crystal & space group & case & theory & remark & result \\
\hline
bixbyite (Ia-3) In2O3 with a hydroxylated (111) face carrying bridging OH at an areal density of 3.4 nm⁻² & - & Mo atom (in F5Mo; bonded to 5 F, and to O of the surface) of reacted MoF6 (split into F5MoO (with O from the slab, on In) and F (on In)), coverage = 0.56/nm2 & r²SCAN+rVV10 & other products may be lower & smallest bonded Mo–F distance 1.85 angstrom; longest Mo-F bond distance 2.12 angstrom; distance from adsorbate Mo to the bonded surface O atom 1.66 angstrom; vertical position with respect to the top non-H surface atom prior to adsorption 2.1 angstrom \\
reaction Hf(HN(CH3)2)(N(CH3)2)CpN* → Hf(N(CH3)2)CpN* + HN(CH3)2* on Hf/N-terminated HfN(100) & - & - & optB88-vdW//rev-vdW-DF2 & this method puts whole depositions too far uphill & reaction energy for separately adsorbed reactants and products -0.33 eV \\
pristine (0001) facet of Co & - & ordered monolayer of the thiol C12H10S (R-SH → RS* + ½ H2, R = biphenyl-4-yl), 4.76 molecules/nm², 2 per cell & optB88-vdW on rev-vdW-DF2 geometries & not checked against measurements; uncertain by about 0.2 μB & spin moment of the ferromagnetic slab after coating minus that before -0.5 μB per molecule \\
indium dangling bond with two P neighbours and one O neighbour plus an added Cl atom, near an Al2O3/InP(001) (In-terminated) interface & - & 0.3 Å from interface 2 on the InP side, bottom cation-terminated InP(001) surface in contact with Al2O3 & r²SCAN & one site in one model; the defect moves or rebonds away from this site; the site was built around H, so may be tight; a lower structure may be missing; the passivant also bonds to other atoms; not checked against measurements & ΔE(passivation) with Cl2 molecules as the source or sink of atoms, for ε_F at midgap in InP (negative values exothermic) -1.83 eV; energy of passivation by HCl with release of 1/2 H2 (exothermic if negative), Fermi level at mid-gap of InP -0.86 eV \\
bare Si0.5Ge0.5(100) in the p(2×2) buckled-dimer reconstruction & - & N atom (in FN; bonded to F, and to Si and Ge of the surface) of reacted NF3 (split into FN (on Ge and Si), F (on Si) and F (on Ge)), coverage = 0.82/nm2 & r²SCAN ΔSCF on r²SCAN+rVV10 geometries & not checked against measurements; one random arrangement of the alloy; other products may be lower; less sure, as electrons probably drifted into a level that the hole pulls down & N 1s CLS relative to N coordinated to 3 F in an isolated NF3 molecule -10.47 eV; final-state term of ΔBE(N 1s) vs. gas-phase NF3 (reference N bonded to 3 F) -4.40 eV \\
BN & P6_3mc & wurtzite, uniaxial tension along [0001], all other stress components relaxed & r²SCAN & this method missed its lab check & ideal strength in tension (first peak of the true stress vs. strain curve) 54.1 GPa; ideal strength normalized by Young's modulus 0.051 \\
AlCl3I* → AlCl2I* + Cl* on Al/Cu-terminated θ-CuAl2(101) & - & - & rev-vdW-DF2 & this method missed its lab check & activation energy from the adsorbed reactant 0.01 eV \\
pristine ruthenium (0001) substrate & - & Hf atom (bonded to 4 O, and to Ru of the surface) of intact adsorbed Hf(OtBu)4, coverage = 0.63/nm2 & r²SCAN ΔSCF on r²SCAN+rVV10 geometries & not checked against measurements; less sure for a transition metal in a compound & core-level Hf 4f7/2 binding-energy shift (relative to Hf bonded to 4 O in gaseous Hf(OtBu)4, after adding the adsorbate-free surface's work function) -0.69 eV; initial-state part of the Hf 4f7/2 shift (relative to Hf bonded to 4 O in gaseous Hf(OtBu)4, after adding the adsorbate-free surface's work function) 1.86 eV; final-state (screening) part of the Hf 4f7/2 shift (relative to Hf bonded to 4 O in gaseous Hf(OtBu)4, after adding the adsorbate-free surface's work function) -2.55 eV \\
interstitial H near the interface of amorphous HfO2 on amorphous Al2O3 & - & 1.1 Å into the amorphous Al2O3 from interface 1, bonded to 1 O at charge +1, bonded to 1 Al + 1 Hf at charge -1, Fermi level at the VBM of amorphous HfO2, against H2 molecules & HISS & one site in one model; its depth differs with its charge; not checked against measurements & defect formation energy in charge state +1 -3.84 eV \\
bare, distorted (100) surface of cubic TaN & - & O atom (bonded to N, and to Ta of the surface) of intact adsorbed NO, coverage = 0.65/nm2 & r²SCAN ΔSCF on r²SCAN+rVV10 geometries & its lab check passed, but had no case like this; the thin slab distorts; the surface is metastable, as it has a lower form; the slab is probably too thin, so it may be 0.4 eV off; a bond of the surface opens & BE(O 1s) relative to the Fermi edge with single-line experimental calibration 531.91 eV \\
alpha-Al2O3 & R-3c & Zr_Al–C_Al complex, charge +2, atom: O with 1 C at 1.30 Å and 1 Al at 2.01 Å, 1.3 Å from the defect & PBEsol ΔSCF on r²SCAN geometries & such values missed their lab check & O 1s XPS chemical shift relative to the defect-free host 3.00 eV \\
Ga-Zn-O in the amorphous phase (Ga:Zn at. ratio 5:1) & - & O atom (neighbours Ga at 1.91 Å (which has 4 O), Ga at 1.93 Å (4 O), Ga at 2.00 Å (4 O); 2.1 Å from the defect) at an O vacancy (charge +2; the missing O was bonded to 3 Ga; nearest metals Ga at 1.9 Å, Ga at 2.8 Å, Ga at 2.9 Å, Ga at 3.1 Å and Ga at 3.6 Å) & LAK with a full core hole on r²SCAN geometries & such values missed their lab check; a learned potential made the glass; includes a lasting rearrangement of the glass & chemical shift of the O K absorption edge onset vs. the same atom with the defect absent 1.07 eV; O K-edge XAS centroid shift vs. the same atom in the defect-free structure -0.05 eV \\